First-principles data

PBEsol gives trigonal HfV2Rh9 [P-3m1, #164] ((0001) plane strained biaxially by +0.8%) a frequency of the lowest Γ-point optical mode (negative values denote imaginary frequencies) of 91.90 cm-1.
PBEsol predicts that GaAl3N4 [P-43m] (+1.5% biaxial strain in the (111) plane) has an energy difference ΔE with respect to the unstrained lattice of 6.638 meV per atom and an average in-plane stress (tensile positive) of 6.766 GPa.
PET-OMat-S (machine-learned potential) gives In4Ga3AlSb8 [P-4m2] (remark: without LO-TO splitting) a highest Γ-point phonon frequency of 301 cm-1.
rVV10 gives monoclinic Ca2Ge4As3P [Pm, #6] a mean separation ⟨d⟩ between phosphorus and its 3 closest neighbors of 2.573 Å and a mean separation ⟨d⟩ between arsenic and its 3 closest neighbors of 2.641 Å.